Compound & Symmetry & System & Functional & Result \\
\hline
BaTiO$_3$ & I4/m & -1% (001) biaxial strain & DFT-PBE & m$_h$* (harmonic average over directions) 2.360 m_0; elastic strain energy 1.184 meV/atom; mean biaxial stress (tension positive) -0.999 GPa \\
Be4I5Br3 & P1 & at 1.5 GPa & r2SCAN+D3(BJ) & average volume per atom 29 Å³ per atom \\
AlGaMgO$_4$ & R3m & under 9 GPa pressure & DFT-PBEsol & m$_h$* (harmonic average over directions) 1.062 m_0 \\
TiCoAgAl & P4mm & -3.6% (001) biaxial strain & MACE-MPA-0 (machine-learned potential) & lowest zone-center optical phonon frequency (negative if imaginary) 92.85 cm^-1 \\